Compound  Space group  Theory  Remark  Hole conductivity effective mass (directional harmonic mean) [m0]
Sr₃GeO  Imma  HSE06  -  0.124
Ba₂SH₂  P3̄m1  MN15-L  -  0.806
Mg4NbBiN6  Cm  LAK  -  2.356
barium metaantimonate (BaSb₂O₆)  Pbam  r2SCAN  -  1.477
MgHfGeO₅  Cmc2₁  r2SCAN+D3(BJ)-ATM  doubtful  2.828
sodium lithium scandium phosphide (NaLi₂ScP₂)  P3̄m1  mBEEF  -  0.376
MgGeS₂  R3̄m  LDA  -  0.660
cesium gold telluride (CsAuTe)  Cmcm  BEEF-vdW  -  0.803